Computed values

With DFT-r2SCAN, we obtain for ThCu4In (F-43m, #216) a net spin moment of 0.00 μ_B/atom.
Calculations on TaPtSi (Pnma) with DFT-r2SCAN yield a net spin moment of 0.00 μ_B/atom.
With DFT-PBEsol, we obtain for CsSc13Ti6Se10S22 (P2/m, #10) a net spin moment of 0.00 μ_B/atom.
Calculations on ZnAl2SiN4 (Pc, #7) with DFT-r2SCAN yield a net spin moment of 0.00 μ_B/atom.